First-principles data

| Crystal | Space group | Case | Method | Remark | Nearest-neighbour Zr–N distance, charge state +1 [Å] | Zirconium displacement from the lattice site in the +1 charge state [Å] |
|---|---|---|---|---|---|---|
| β-trisilicon tetranitride | P6$_3$/m | $\mathrm{Zr_{Si}}$ defect | DFT (r2SCAN) | this charge state isn't settled | 1.98 | 0.17 |